{"formula": "bare rutile SnO2(110)", "case": "ordered monolayer of the thiol C8H18S (R-SH → RS* + H*, R = octyl, H* on a surface anion)", "xc": "optB88-vdW on rev-vdW-DF2 geometries", "remark": "this kind of calculation missed its lab check; sensitive to the slab's thickness; at one density or more, the slab's gap closes, so charge may pass between its sides", "packing density with the lowest energy per molecule (out of 2.33, 3.11 and 4.66) [molecules/nm²]": 2.33}
{"formula": "ionizing electron–CH2FCF2 collision in the gas phase that yields the CF2 cation, a neutral CH2F fragment and 2 free electrons", "case": "parent molecule: 1,1,2-trifluoroethyl radical", "xc": "r²SCAN-D4//ωB97X-D3(BJ)", "remark": "not checked against measurements", "thermochemical threshold energy at 0 K [eV]": 13.58}
{"formula": "reactant complex of the gas-phase oxidative addition Ir(Me-amd)(CO) + NH3 → IrH(Me-amd)(NH2)(CO)", "case": "singlet; Me-amd: N,N'-dimethylacetamidinate", "xc": "PW6B95-D3(BJ)//ωB97X-D3(BJ)", "remark": "not checked against measurements", "enthalpy at 298 K relative to the separated reactants [kJ/mol]": -157.6}
{"formula": "AlCl3 on β-Si3N4(0001) with surface coverages of 6.0 OH/nm² and 6.0 NH/nm²", "case": "coverage 0.67 per nm², intact", "xc": "r²SCAN+rVV10", "remark": "the surface is metastable, as it has a lower form; a bond of the surface opens", "deformation energy of the surface [eV]": 1.54, "deformation energy of the adsorbate [eV]": 0.69, "interaction energy of the deformed adsorbate and surface [eV]": -4.45, "nonlocal dispersion term of the adsorption energy [eV]": -0.31, "zero-point energy change on adsorption [eV]": 0.03, "highest harmonic wavenumber of the adsorbate [cm-1]": 544}
{"formula": "a Si dangling bond (backed by two N and one O) near the interface of Si4O5N2 on Si(001)", "case": "4.1 Å into the amorphous Si4O5N2 from interface 1, total charge 0, reaction: Si-Cl + H2O → Si-OH + HCl", "xc": "r²SCAN", "remark": "one path at one site in one model; an end point may not be fully relaxed; the path dips below its start; not checked against measurements", "energy of the initial state relative to the neutral passivated site alone and H2O in the gas [eV]": -0.24}
{"formula": "gaseous Ga(O2CH)2⁻", "case": "singlet, rearranged, anion of: bis(formato)gallium", "xc": "ωB97X-D3(BJ)", "shortest Ga-O distance [Å]": 2.074}
{"formula": "a-HfO2 slab with 6.7 surface OH per nm²", "case": "reaction O-H* + HfCp2Me2 → O-Hf(C5H5)Me2* + CpH (HfCp2Me2 = bis(cyclopentadienyl)dimethylhafnium) at a full inhibitor layer of bis(dimethylamino)dimethylsilane (bound by SiMe2(NMe2)2 + H* → SiC4H12N* + C2H7N; 1.7 per nm²), 1.19 nm² cell", "xc": "HSE06-D3(BJ)//r²SCAN+rVV10", "remark": "not checked against measurements; from a constrained structure, not a true saddle; includes a rearrangement of the surface; one patch of a glass that a learned potential made; the true top may be higher", "transition-state energy (relative to the separated reactants) [eV]": 1.85, "activation barrier (from the adsorbed state) [eV]": 2.59, "shift of the transition-state energy by the inhibitor (inhibited less uninhibited surface, each at its best site) [eV]": 1.99}
{"formula": "the aqueous equilibrium [MoO2(OH)2(H2O)] + C2H4O2 ⇌ [MoO2(C2H3O2)(OH)(H2O)2]", "case": "ligand, in any protonation state: acetate", "xc": "PBE0-D3(BJ)/SMD//B3LYP-D4 with 12 explicit outer waters", "remark": "not checked against measurements, and ωB97M-V/SMD's mean absolute error on binding constants is 1.8 log units", "log10 of the equilibrium constant at 25 °C": 2.2}
{"formula": "a-Al2O3 slab with 7.2 surface OH per nm²", "case": "reaction WF6 → WF5* + F* at a full inhibitor layer of aniline (bound by aniline + OH* → C6H6N* + H2O; 4.5 per nm²), 1.11 nm² cell", "xc": "rev-vdW-DF2//r²SCAN+rVV10", "remark": "not checked against measurements; a higher saddle may lie on the way; one patch of a glass that a learned potential made; the slab has a lower form", "transition-state energy (relative to the separated reactants) [eV]": 2.37, "activation barrier (from the adsorbed state) [eV]": 2.63, "shift of the transition-state energy by the inhibitor (inhibited less uninhibited surface, each at its best site) [eV]": 3.46}
{"formula": "silicon nitride wet-etch step in which water, aided by H3PO4, cleaves the Si-N bond of the model cluster Si(OH)2F-NHSiH3 in aqueous solution", "case": "3 further explicit waters, etchant at 1 mol/L, associative path", "xc": "B3LYP-D4/C-PCM", "remark": "this method missed its lab check; ωB97M-V's Si-N barriers are far below those from measured etch rates", "Gibbs energy rise at 25 °C (between the two points that set ωB97M-V's barrier) [kJ/mol]": 41.7}
{"formula": "P at the Σ3 (111)[1-10] STGB in bcc Mo", "case": "1.45 solute atoms per nm²", "xc": "r²SCAN", "remark": "this method missed its lab check", "segregation energy from its most stable site in bulk Mo (negative if bound) (most stable site) [eV]": -1.83}
{"formula": "a-TiO2 slab with 4.1 surface OH per nm²", "case": "MoCl5 adsorbed on a full inhibitor layer of aniline (bound by aniline + OH* → C6H6N* + H2O; 2.7 per nm²), less one molecule per cell,, 1.46 nm² cell, gas at 10 Pa", "xc": "transition-state theory on optB88-vdW//r²SCAN+rVV10", "remark": "not checked against measurements; one patch of a glass that a learned potential made; with estimated vibrations", "log10 of the equilibrium fractional coverage by the intact molecule, ignoring reactions (400 °C)": -1.5}
{"formula": "Si-Si bond scission in adsorbed Si2 to give 2 Si* on Ru(10-15)", "xc": "r²SCAN+rVV10//rev-vdW-DF2", "remark": "not checked against measurements; an adsorbate's atoms are at most weakly bonded to each other", "reaction energy (each species adsorbed separately) [eV]": -0.32}
{"formula": "the aqueous reaction NH3 + Si(OH)2(GeH3)2 → Si(OH)2(NH2)(GeH3) + GeH4", "case": "undissociated molecules at 1 mol/L in pure water, no explicit solvent", "xc": "r²SCAN-D4/SMD//B3LYP-D4", "remark": "checked against only a few measurements", "Gibbs energy of reaction at 25 °C [kJ/mol]": -61.6}
{"formula": "rhombohedral RbGa7", "sg": "No. 166", "case": "r2SCAN structure", "xc": "HSE", "mean Fermi velocity [×10⁵ m/s]": 6.46}
{"formula": "second transition state for Si–Ge bond breaking in SiGe wet etching by aqueous F⁻ (cluster model SiH2(OH)-GeH3)", "case": "3 further explicit waters, etchant at 1 mol/L, associative path; at this point: Si-Ge breaks", "xc": "B3LYP-D4/C-PCM", "Si-Ge distance (bond to the leaving group) [Å]": 3.154, "magnitude of the imaginary frequency [cm-1]": 66}